DFT results

| Formula | Symmetry | Case | Method | Remark | Result |
|---|---|---|---|---|---|
| NaAlTi$_3$O$_8$(010) | Cm | - | r2SCAN | - | cation-site H$_2$O adsorption energy -1.08 eV; cation-site CO adsorption energy -0.28 eV |
| LiLaW2O8 | P-1 | (100) surface | r2SCAN | - | cation-site H$_2$O adsorption energy -0.94 eV; cation-site NH$_3$ adsorption energy -0.88 eV; adsorption energy difference (H$_2$O minus NH$_3$) at a metal or metalloid cation site -0.06 eV |
| Sc4V2O9 | P-3c1 | (01-12) surface | r2SCAN+U | with the H2O split | cation-site H$_2$O adsorption energy -1.48 eV; adsorption energy difference (H$_2$O minus NH$_3$) at a metal or metalloid cation site -0.28 eV |
| rock-salt NiO(110) | - | on: cation | r2SCAN+U | with the H2O split | cation-site H$_2$O adsorption energy -2.50 eV |